Simulation summary

formula, case, theory, remark, "segregation energy from its most stable form, off the lattice sites beside an empty Si site, in bulk NiSi2 (negative if bound) [eV]"
C_Si substitutional defect at the coincidence interface formed by the Si-terminated (111) surfaces of NiSi₂ and zinc-blende SiC, "most compressed Si site, solute density 1/1.13 nm⁻², coincidence cell 9:13, twist 13.9°, ε(SiC) = 2.9%, 2.9%", r2SCAN, "not checked against measurements; an idealized interface, with no sites tried inside the SiC; the solute relaxes over 1 Å off that site", 0.16